Calculated properties

## monoclinic KLiTl2O2 [Cm, #8]
HSE06 results
incompressibility: 21 GPa

## monoclinic Pb2SnZnSe4 [Pm, #6], on the lattice of Pb2SnZnS4
r2SCAN results
remark: without LO-TO splitting
highest Γ-point phonon frequency: 218 cm^-1

## tetragonal Ti3Cu2 [I4/mmm, #139], at 2 GPa
HSE03 results
mean atomic volume: 14.7 Å^3/atom

## orthorhombic V2Fe [Cmcm, #63]
optB88-vdW results
theoretical bandgap energy: 0.00 eV

## monoclinic Pd3Pt3Ag2 [P2/m, #10]
PBEsol results
theoretical bandgap energy: 0.00 eV

## tetragonal Pt2Ag [I4/mmm, #139]
HISS results
mean atomic volume: 15.8 Å^3/atom

## monoclinic CsRbAu2Te2Se4 [C2, #5], +0.5% uniaxial strain along [100]
PBEsol results
wavenumber of the lowest-lying optical phonon at the Brillouin zone centre (negative if imaginary): 20.28 cm^-1

## trigonal Sc6Sn2C [P-3m1, #164], on the lattice of Sc6Sn2O
PBEsol results
N(E) within ~0.2 eV of EF: 1.206 states/eV per atom

## tetragonal CaFe2Al3 [P4/mmm, #123]
MS2 results
N(E) within ~0.2 eV of EF: 0.467 states/eV per atom
spin polarization near the Fermi level: -10.02 %
maximum atom-resolved spin moment: 2.132 Bohr magnetons

## orthorhombic TaCo [Cmcm, #63]
r2SCAN results
bulk resistivity at room temperature: 18.9 micro-ohm cm

## In2Al3AsSb4 [R3m]
PBEsol results
mean atomic volume: 29.9 Å^3/atom

## tetragonal Tl4SbAsBi2 [I-4, #82]
HSE06 results
N(E) within ~0.2 eV of EF: 0.093 states/eV per atom

## rhombohedral VRuCoSi3 [R3m, #160], at 6 GPa
r2SCAN results
volumetric change: -2.913 %

## tetragonal SrHfN2 [P4/nmm, #129]
r2SCAN results
theoretical bandgap energy: 1.97 eV

## Ir2RhCu [I-4m2]
LDA results
mean atomic volume: 13.1 Å^3/atom

## trigonal In5AlN3P3 [P3m1, #156], +1.8% shear strain between [0001] and [1-100]
HSE06 results
N(E) within ~0.4 eV of EF: 0.038 states/eV per atom
E_strained − E_unstrained: 0.674 meV per atom
shear stress component: 0.622 GPa